{"compound": "Ag3 Ga1 La2 O6", "space_group": "C2/m", "method": "DFT (PBEsol)", "electron effective mass [m_e]": 0.64}
{"compound": "ordered Al0.5In1.5O3", "space_group": "Cm", "method": "mBJ", "electron effective mass [m_e]": 0.31}
{"compound": "Cs2SCl4Br2", "space_group": "I4/mmm", "method": "r²SCAN+D3(BJ)+SOC", "electron effective mass [m_e]": 0.54}
{"compound": "Ba1 Br3 Rb1", "space_group": "Pmmn", "method": "HSE12s", "electron effective mass [m_e]": 0.39}
{"compound": "KPbF2Br", "space_group": "Cmcm", "method": "r2SCAN meta-GGA", "remark": "doubtful", "electron effective mass [m_e]": 0.95}
{"compound": "Ga1 In5 P3 Sb3", "space_group": "Pmm2", "method": "LAK", "electron effective mass [m_e]": 0.05}
{"compound": "ordered HfS0.5Se1.5", "space_group": "Pmn2_1", "system": "freestanding sheet, 1-layer slab", "method": "optB88-vdW", "electron effective mass [m_e]": 0.36}
{"compound": "Al3 Ba2 Ga1 Se8", "space_group": "Pm", "method": "AM05", "electron effective mass [m_e]": 0.59}
{"compound": "NaAgIn2Te4", "space_group": "I-42m", "method": "r2SCAN meta-GGA", "electron effective mass [m_e]": 0.11}
{"compound": "Cd1 Mg2 Se4 Zn1", "space_group": "I-42m", "method": "HSE06 hybrid DFT", "electron effective mass [m_e]": 0.17}
{"compound": "In1 Na4 Rh3 Se8", "space_group": "R-3m", "method": "HSE06 hybrid DFT", "remark": "doubtful: the result may have an error that comes from the set-up or the analysis", "electron effective mass [m_e]": 0.42}
{"compound": "In5Ga3Te4Se4", "space_group": "Cm", "method": "HSE06+D3(BJ)", "electron effective mass [m_e]": 0.23}
{"compound": "Se2 Zr1", "space_group": "Pca2_1", "method": "rev-vdW-DF2", "electron effective mass [m_e]": 1.29}
{"compound": "ordered Mg0.4Zn0.6O", "space_group": "C2", "method": "r²SCAN+D3(BJ)-ATM", "electron effective mass [m_e]": 0.28}
{"compound": "O8 Si3 Ti1", "space_group": "P3m1", "method": "BEEF-vdW", "remark": "doubtful", "electron effective mass [m_e]": 4.75}
{"compound": "Al4 As1 In1 P4", "space_group": "Imm2", "method": "r²SCAN+D4", "remark": "doubtful", "electron effective mass [m_e]": 0.38}